Calculated properties

Within detailed balance with unit sticking on rev-vdW-DF2, BH2OC(CF3)(CHC(CF3)(O))* on Ir(111) (remark: this method missed its lab check on binding energies; a bond is so stretched that an adsorbate may be little more than its pieces; a lower, chelated state may have been missed; some starts fell apart, so it may be short-lived) is found to have a log10(k_des/s⁻¹) at 200 °C of -5.5, a log10(k_des/s⁻¹) at 300 °C of -1.2 and a log10(k_des/s⁻¹) at 400 °C of 1.8.
Within r²SCAN on HSE06 geometries, a chlorine substitutional on carbon complexed with an arsenic substitutional on silicon in 4H-SiC (4H polytype, charge -1, spin 1/2, on the hexagonal site of C and the hexagonal site of Si, about C1 symmetry, nucleus: C with 4 Si at 1.88 to 1.89 Å, 4.42 Å from the atom with the most spin) (remark: in a test radical the isotropic part was over 25% off the all-electron value) is found to have an isotropic ¹³C hyperfine coupling constant of 25.3 MHz and an anisotropic ¹³C HFC A_aniso (A∥ = A_iso + 2A_aniso) of 1.23 MHz.
Within HISS, a Si dangling bond backed by two Si and one Ge near the interface of the HfO2/SiO2 stack on Si0.5Ge0.5(001) strained to Si (0.6 Å into the Si0.5Ge0.5 from interface 4, the lower (001) face of Si0.5Ge0.5 against SiO2, total charge +1, reaction: Si-H + H on an anion → bare Si + H2) (remark: one path at one site in one model; the reactants have a lower arrangement; the same calculation in HSE06 missed its lab check) is found to have an E_IS relative to isolated DB⁰ + H2(g) + h⁺ at the Si0.5Ge0.5 VBM of -0.49 eV.
Within r²SCAN ΔSCF on r²SCAN+rVV10 geometries, a surface Ti atom (bonded to 5 O, and to F of the adsorbate; 0.4 Å below the adsorbate-free surface's top heavy atom; one of 2 alike) beside reacted XeF2 (split into Xe (with no bond to the surface) and 2 × F (on Ti)) on pristine (101) facet of anatase TiO2 (adsorbed at a surface density of 0.86 × 10¹⁴ per cm²) (remark: its lab check passed, but had no case like this; other products may be lower; less sure for a transition metal in a compound) is found to have an initial-state component of the Ti 2p3/2 binding energy shift with respect to the substrate line of -0.30 eV.